DFT results

gaseous S2, name: disulfur / ωB97M-V//ωB97X-D3(BJ) / S 3p character of the excess-electron orbital in the relaxed anion 98 % / √⟨r²⟩ of the excess-electron orbital at the anion's equilibrium structure 1.8 Å
gaseous Me2S2, name: dimethyl disulfide / ωB97M-V//ωB97X-D3(BJ) / S 3p character of the excess-electron orbital in the relaxed anion 92 % / √⟨r²⟩ of the excess-electron orbital at the anion's equilibrium structure 2.1 Å
gaseous MoS, name: molybdenum monosulfide / ωB97M-V//ωB97X-D3(BJ) / S 3p character of the excess-electron orbital in the relaxed anion 50 % / Mo 4d character of the excess-electron orbital in the relaxed anion 36 % / residual weight of the relaxed anion's extra-electron orbital after projecting out the occupied free-atom shells 14 % / √⟨r²⟩ of the excess-electron orbital at the anion's equilibrium structure 2.1 Å
gaseous Sn(SMe)4, name: tetrakis(methanethiolato)tin / ωB97M-V//ωB97X-D3(BJ) / S 3p character of the excess-electron orbital in the relaxed anion 49 % / Sn 5s character of the excess-electron orbital in the relaxed anion 23 % / Sn 5p character of the excess-electron orbital in the relaxed anion 21 % / √⟨r²⟩ of the excess-electron orbital at the anion's equilibrium structure 2.5 Å
gaseous SH(OMe), name: hydrido(methoxo)sulfur / ωB97M-V//ωB97X-D3(BJ) / S 3p character of the excess-electron orbital in the relaxed anion 85 % / O 2p character of the excess-electron orbital in the relaxed anion 10 % / √⟨r²⟩ of the excess-electron orbital at the anion's equilibrium structure 1.6 Å
gaseous Se(SH)2, name: bis(sulfanyl)selenium / ωB97M-V//ωB97X-D3(BJ) / S 3p character of the excess-electron orbital in the relaxed anion 48 % / Se 4p character of the excess-electron orbital in the relaxed anion 46 % / √⟨r²⟩ of the excess-electron orbital at the anion's equilibrium structure 2.3 Å
gaseous In(SH)3, name: tris(sulfanyl)indium / ωB97M-V//ωB97X-D3(BJ) / S 3p character of the excess-electron orbital in the relaxed anion 33 % / In 5s character of the excess-electron orbital in the relaxed anion 31 % / In 5p character of the excess-electron orbital in the relaxed anion 26 % / residual weight of the relaxed anion's extra-electron orbital after projecting out the occupied free-atom shells 7 % / √⟨r²⟩ of the excess-electron orbital at the anion's equilibrium structure 2.3 Å